formula & system & theory & remark & Bader charge of the attacked La [e] & Bader charge of the leaving O [e] & Bader charge of the molecule's Cl [e] & Bader charge of the transferred H [e] \\
\hline
La2Si2O7 (amorphous) & reaction La-O + HCl → La-Cl + H-O of one molecule with one La-O bond, at one 2.43 Å La–O bond chosen for a low-energy transition state, attacked La bonded to 9 O, leaving O bonded to 1 Si and 2 La at 103° and 110° to that bond, in the product & r2SCAN+rVV10 & a learned potential made the glass; other bonds change too; the molecule falls apart with no barrier; the attacked bond doesn't fully break & 2.22 & -1.48 & -0.75 & 0.65 \\